We ran r2SCAN on a Ga atom (neighbours O at 1.87, 1.93, 1.97 and 2.01 Å; nearest metal Ga at 2.96 Å; 1.94 Å from the defect) with the most spin in its sphere at an O vacancy (charge +1; the missing O was bonded to 3 Ga; nearest metals Ga at 1.9 Å, Ga at 2.1 Å, Ga at 2.2 Å, Zn at 2.9 Å and Ga at 3.0 Å) in gallium zinc oxide (amorphous, 5 Ga per 1 Zn) (remark: not checked against measurements; a learned potential made the glass; it may ionize in a larger cell; this method's Ga and In couplings were 30 to 70% too small in two measured radicals; the isotropic part lacks core polarization; this form is never the stable one in HSE06) and found that its isotropic ⁶⁹Ga hyperfine coupling is 1841 MHz, its principal ⁶⁹Ga hyperfine value (smallest in size) is 1804 MHz, its principal ⁶⁹Ga hyperfine value (middle in size) is 1805 MHz and its principal ⁶⁹Ga hyperfine value (largest in size) is 1912 MHz.
We ran r2SCAN on a Ga atom (neighbours O at 1.85, 1.91, 2.00, 2.01 and 2.06 Å; nearest metal In at 3.03 Å; 2.21 Å from the defect) at interstitial H (charge 0; as H on metal; nearest metals Zn at 1.8 Å, Ga at 2.2 Å, Zn at 2.4 Å, Zn at 2.6 Å and Ga at 2.7 Å) in non-crystalline InGaZnO4 formed by cooling at 3 kelvin per picosecond (remark: a learned potential made the glass; this method's Ga and In couplings were 30 to 70% too small in two measured radicals; the isotropic part lacks core polarization; this form is never the stable one in HSE06) and found that its isotropic ⁶⁹Ga hyperfine coupling is -86.7 MHz, its principal ⁶⁹Ga hyperfine value (smallest in size) is -84.2 MHz, its principal ⁶⁹Ga hyperfine value (middle in size) is -86.0 MHz and its principal ⁶⁹Ga hyperfine value (largest in size) is -89.9 MHz.
We ran LAK on r2SCAN geometries on a Ga atom (neighbours O at 1.77 and 1.83 Å; H at 1.75 Å; nearest metal Zn at 2.62 Å; 1.63 Å from the defect) with the most spin in its sphere at an O vacancy holding one H (charge 0; as H on metal; the missing O was bonded to 2 Ga and 1 Zn; nearest metals Ga at 1.6 Å, Ga at 1.9 Å, Zn at 2.5 Å, Zn at 3.0 Å and Zn at 3.3 Å) in gallium zinc oxide (amorphous, 1 Ga per 1 Zn) (remark: not checked against measurements; a learned potential made the glass; the isotropic part lacks core polarization; this form is never the stable one in HSE06) and found that its isotropic ⁶⁹Ga hyperfine coupling is 2093 MHz, its principal ⁶⁹Ga hyperfine value (smallest in size) is 2010 MHz, its principal ⁶⁹Ga hyperfine value (middle in size) is 2018 MHz and its principal ⁶⁹Ga hyperfine value (largest in size) is 2252 MHz.
When a Ga atom (neighbours O at 1.90, 1.94, 1.95, 1.97 and 1.98 Å; nearest metal Ga at 2.76 Å; 4.47 Å from the defect) at an O vacancy (charge +1; the missing O was bonded to 3 Ga; nearest metals Ga at 1.9 Å, Ga at 2.3 Å, Ga at 2.9 Å, Ga at 3.2 Å and Ga at 3.5 Å) in non-crystalline Ga2O3 is calculated with LAK on r2SCAN geometries (remark: not checked against measurements; a learned potential made the glass; the isotropic part lacks core polarization; this form is never the stable one in HSE06), the isotropic ⁶⁹Ga hyperfine coupling is 17.5 MHz, the principal ⁶⁹Ga hyperfine value (smallest in size) is 17.0 MHz, the principal ⁶⁹Ga hyperfine value (middle in size) is 17.4 MHz and the principal ⁶⁹Ga hyperfine value (largest in size) is 18.3 MHz.
We ran r2SCAN on a Ga atom (neighbours O at 1.87, 1.87 and 1.87 Å; nearest metal Ga at 2.75 Å; 4.92 Å from the defect) with the most spin in its sphere at an O vacancy (charge +1; the missing O was bonded to 3 Ga; nearest metals Ga at 1.5 Å, Ga at 2.2 Å, Ga at 2.6 Å, Zn at 3.3 Å and Ga at 3.3 Å) in amorphous Ga-Zn oxide (Ga:Zn = 2:1) (remark: not checked against measurements; a learned potential made the glass; this method's Ga and In couplings were 30 to 70% too small in two measured radicals; the isotropic part lacks core polarization; this form is never the stable one in HSE06) and found that its isotropic ⁶⁹Ga hyperfine coupling is 1545 MHz, its principal ⁶⁹Ga hyperfine value (smallest in size) is 1482 MHz, its principal ⁶⁹Ga hyperfine value (middle in size) is 1483 MHz and its principal ⁶⁹Ga hyperfine value (largest in size) is 1670 MHz.
We ran LAK on r2SCAN geometries on a Ga atom (neighbours O at 1.84, 1.87, 1.90 and 1.98 Å; nearest metal In at 2.96 Å; 4.84 Å from the defect) at an O vacancy holding one H (charge 0; as H on metal; the missing O was bonded to 3 Ga; nearest metals Ga at 1.6 Å, Ga at 1.9 Å, Ga at 2.3 Å, Ga at 3.4 Å and Ga at 3.6 Å) in amorphous In-Ga oxide (In:Ga = 1:5) (remark: not checked against measurements; a learned potential made the glass; the isotropic part lacks core polarization; this form is never the stable one in HSE06) and found that its isotropic ⁶⁹Ga hyperfine coupling is 62.0 MHz, its principal ⁶⁹Ga hyperfine value (smallest in size) is 54.0 MHz, its principal ⁶⁹Ga hyperfine value (middle in size) is 55.0 MHz and its principal ⁶⁹Ga hyperfine value (largest in size) is 75.0 MHz.
When a Ga atom (neighbours O at 1.84, 1.91 and 1.96 Å; nearest metal Zn at 2.84 Å; 1.71 Å from the defect) with the most spin in its sphere at an O vacancy (charge +1; the missing O was bonded to 1 In and 2 Ga; nearest metals Ga at 1.7 Å, In at 2.7 Å, Ga at 2.9 Å, Ga at 3.0 Å and Zn at 3.1 Å) in amorphous indium gallium zinc oxide with an atomic ratio of In:Ga:Zn = 1:2:1 is calculated with r2SCAN (remark: not checked against measurements; a learned potential made the glass; this method's Ga and In couplings were 30 to 70% too small in two measured radicals; the isotropic part lacks core polarization; this form is never the stable one in HSE06), the isotropic ⁶⁹Ga hyperfine coupling is 3565 MHz, the principal ⁶⁹Ga hyperfine value (smallest in size) is 3485 MHz, the principal ⁶⁹Ga hyperfine value (middle in size) is 3486 MHz and the principal ⁶⁹Ga hyperfine value (largest in size) is 3723 MHz.